Calculated properties

r²SCAN+rVV10 gives a free-standing (100) film of 6 cation layers cut from polar orthorhombic (Pca21) HfO2 (polar axis c, 1×2 cell, bare, doped with 1 Mg for Hf and 1 O vacancy per 51 Å² cell, dopants in the outermost cation layer) (remark: not checked against measurements; the doped film is only metastable) a solution energy (taking up rock-salt MgO and giving off monoclinic HfO2) of 0.272 eV per Mg and a change on doping in the vacuum-level step (face near the dopants minus far face) of -0.01 eV.